Calculated properties

Task: estimate the HSE06 hybrid DFT result for Ta6CN2 [P-31m].
Answer: elastic stiffness constant C33 524.1 GPa, elastic stiffness constant C44 172.2 GPa, polycrystalline Poisson's ratio ν (Hill average) 0.290, aggregate compressional wave velocity V_P 5.673 km/s, polycrystalline shear wave velocity 3.083 km/s and Debye temperature Θ_D from the average sound velocity 431.6 K